Simulation summary

SCAN+rVV10 run on ordered Ba₀.₅Ca₀.₅As in P6̄2m (remark: doubtful: it includes the strain energy of another functional's geometry) finished: energy of mixing ΔE_mix (reference states: CaAs and BaAs, both in space group P6̄2m) = 33.33 meV/atom